Calculated properties

## vertical stack of monolayer GaS (top) and polar monolayer α-In₂Se₃ (bottom), 2×2 on √3×√3 cells, rotated by 30°, the polar layer strained to fit, as the polar layer's dipole switches from away from GaS to toward it
rev-vdW-DF2 with spin-orbit coupling results
remark: not checked against measurements
ΔCBO (GaS CBM − polar-layer CBM): -1.014 eV
change in the average electrostatic potential at the GaS atoms relative to that at the polar-layer atoms: 1.017 V

## single-layer AlS with a GaSe-type structure stacked on polar single-layer α-In₂Se₃, 2×2 on √3×√3 cells, rotated by 30°, the polar layer strained to fit, as the polar layer's dipole switches from away from GaSe-type AlS to toward it
rev-vdW-DF2 with spin-orbit coupling results
remark: not checked against measurements
change in the conduction band offset (GaSe-type AlS's edge minus the polar layer's): -1.033 eV
change in the mean electrostatic potential at GaSe-type AlS's atoms relative to the polar layer's: 1.056 V